Ag3BiSe4 (Pmn21), As substituting for Se (site 1 of 3), 1 in 16 by DFT (PBEsol) → substitution energy 0.76 eV
Mg1 Sc1 Se2 (P-3m1, trigonal), substitutional S impurity at the Se site (S_Se) (next to 3 Mg and 3 Sc), 1/18 substitution by DFT-LDA (remark: doubtful: it includes the strain energy of another functional's geometry) → substitution energy -0.55 eV
ordered Sn0.125Ge0.25Si0.625 (P3m1, trigonal), substitutional Co impurity at the Si site (Co_Si) (site 4 of 10), 1/30 substitution by DFT (PBEsol) → substitution energy 1.32 eV
Al1 Cu1 Ni1 Zr1 (P-3m1, trigonal), substitutional Hg impurity at the Al site (Hg_Al) (next to 6 Ni), 1/8 substitution by r2SCAN+rVV10+SOC → substitution energy 1.45 eV
ordered Mg0.25Cd0.5Hg0.25Te (Pm, monoclinic), substitutional Cl impurity at the Te site (Cl_Te) (next to 1 Cd, 2 Hg and 1 Mg), 1/16 substitution by HSE06 hybrid DFT (remark: doubtful: it includes the strain energy of another functional's geometry) → substitution energy 0.16 eV
In1 Se2 V1 (P-6m2, hexagonal), substitutional Cd impurity at the In site (Cd_In), 1/9 substitution by SCAN+rVV10 (remark: doubtful: it includes the strain energy of another functional's geometry) → substitution energy 0.20 eV
Al2 In6 N5 P3 (P1, triclinic), substitutional Ge impurity at the Al site (Ge_Al) (next to 1 N), 1/4 substitution by DFT (PBEsol) (remark: doubtful: it relaxed to a cell whose proportions differ from the given one's by over 8%) → substitution energy 1.68 eV
O2 Zr1 (P42/nmc, tetragonal), substitutional Ba impurity at the Zr site (Ba_Zr), 1/16 substitution by OFR2 (remark: doubtful: it includes the strain energy of another functional's geometry) → substitution energy 6.38 eV
B2 Ca1 In1 O6 (R-3, rhombohedral), substitutional Si impurity at the In site (Si_In), 1/4 substitution by r2SCAN+SOC → substitution energy -4.05 eV
NbTe4 (C2/c), Ca substituting for Nb, 1 in 6 by HSE06 hybrid DFT (remark: doubtful: it includes the strain energy of another functional's geometry) → substitution energy -0.45 eV
Hf2 S10 Ti1 V2 (P-3m1, trigonal), substitutional Fe impurity at the vanadium site (Fe_V), 1/6 substitution by SevenNet-l3i5 (machine-learned potential) (remark: doubtful: it includes the strain energy of another functional's geometry) → substitution energy 1.80 eV
shortite Na2Ca2C3O9, substitutional B impurity at the C site (B_C) (site 1 of 2), 1/6 substitution by r2SCAN+rVV10 → substitution energy -0.39 eV
Hg1 Se3 Zn2 (Cc, monoclinic), substitutional As impurity at the Se site (As_Se) (site 2 of 3), 1/18 substitution by HSE06 hybrid DFT (remark: doubtful: it includes the strain energy of another functional's geometry) → substitution energy 2.31 eV
Sc3ZrGa12 (P4/mmm), Cd substituting for Sc (site 2 of 2), 1 in 6 by DFT (PBEsol) → substitution energy 2.98 eV
VSn2PtSe8 (P2/m), Bi substituting for Se (next to 1 Pt and 2 Sn), 1 in 16 by MACE-MPA-0 (machine-learned potential) (remark: doubtful: it includes the strain energy of another functional's geometry) → substitution energy 0.72 eV
wurtzite-derived Mg2PN3, substitutional Pb impurity at the P site (Pb_P), 1/8 substitution by mBEEF (remark: doubtful: it includes the strain energy of another functional's geometry) → substitution energy 8.44 eV
Pt2 Si1 (P31m, trigonal), substitutional Sb impurity at the Pt site (Sb_Pt) (11-fold site), 1/18 substitution by PET-OMat-S (machine-learned potential) → substitution energy 1.78 eV
InGa2B2P5 (R3m), Ge substituting for P (site 5 of 5), 1 in 15 by PET-OMAD-S (machine-learned potential) → substitution energy 1.11 eV
Al2 C2 Cr1 Ti3 (P3m1, trigonal), substitutional Sc impurity at the Ti site (Sc_Ti) (site 3 of 3), 1/12 substitution by r2SCAN+SOC (remark: doubtful: it includes the strain energy of another functional's geometry) → substitution energy 0.83 eV
Sr2CuO3 (Immm), Ba substituting for Sr, 1 in 10 by HSE06 hybrid DFT → substitution energy 0.52 eV
Ga2Ti2O7 (P21/c), Cd substituting for Ga, 1 in 8 by HSE06 hybrid DFT → substitution energy 3.98 eV
Co7 Ge6 Ti4 (Im-3m, cubic), substitutional Al impurity at the Co site (Al_Co) (6-fold site), 1/14 substitution by r2SCAN meta-GGA → substitution energy 2.57 eV
ScHf2Rh4Zn (R-3m), Al substituting for Zn, 1 in 4 by PET-OMAD-S (machine-learned potential) → substitution energy -0.69 eV
Ti3Te (P1), Se substituting for Te, 1 in 8 by DFT (PBEsol) (remark: doubtful: it relaxed to a cell whose proportions differ from the given one's by over 8%) → substitution energy -0.99 eV
Ag1 Al5 (P-3m1, trigonal), substitutional Si impurity at the Al site (Si_Al) (site 1 of 3), 1/20 substitution by DFT-LDA → substitution energy 0.40 eV
Ba2 Ga4 Pd1 Pt3 (C222, orthorhombic), substitutional Pb impurity at the Ga site (Pb_Ga) (site 2 of 3), 1/12 substitution by DFT (PBEsol) → substitution energy 0.81 eV
C2 Li1 Lu1 O6 (R-3, rhombohedral), substitutional In impurity at the Lu site (In_Lu), 1/4 substitution by r2SCAN meta-GGA → substitution energy 5.24 eV
Cd3 Sb3 Tl2 (P-1, triclinic), substitutional P impurity at the Sb site (P_Sb) (next to 3 Cd and 1 Sb), 1/12 substitution by MACE-MPA-0 (machine-learned potential) → substitution energy 0.32 eV
Nb2Zn3Ga (R-3m), Zr substituting for Nb, 1 in 8 by r2SCAN+SOC → substitution energy -0.31 eV
Al9 Ba1 Fe2 (P6/mmm, hexagonal), substitutional Pt impurity at the Fe site (Pt_Fe), 1/4 substitution by DFT (PBEsol) → substitution energy -1.53 eV
Ba2 S8 Sn3 (C2/m, monoclinic), substitutional Br impurity at the S site (Br_S) (site 2 of 3), 1/16 substitution by r2SCAN meta-GGA → substitution energy -0.23 eV
InAl3B2As6 (P1), Ge substituting for B (site 1 of 2), 1 in 4 by r2SCAN+D3(BJ)-ATM → substitution energy -1.03 eV